Computed values

compound & system & method & remark & isotropic part of the ¹¹⁵In hyperfine tensor [MHz] & smallest-magnitude principal value of the ¹¹⁵In hyperfine tensor [MHz] & intermediate-magnitude principal value of the ¹¹⁵In hyperfine tensor [MHz] & largest-magnitude principal value of the ¹¹⁵In hyperfine tensor [MHz] \\
\hline
a-InGaZnO₄ cooled at a rate of 3 × 10¹² K/s & In atom (neighbours O at 2.02, 2.08, 2.29 and 2.53 Å; nearest metal Zn at 3.23 Å; 2.04 Å from the defect) with the most spin in its sphere at an O vacancy (charge +1; the missing O was bonded to 2 In and 1 Zn; nearest metals In at 2.0 Å, In at 2.1 Å, Zn at 2.1 Å, Ga at 2.9 Å and Zn at 3.4 Å) & r²SCAN & not checked against measurements; a learned potential made the glass; this method's Ga and In couplings were 30 to 70% too small in two measured radicals; the isotropic part lacks core polarization; this form is never the stable one in HSE06 & 3284 & 3221 & 3224 & 3405 \\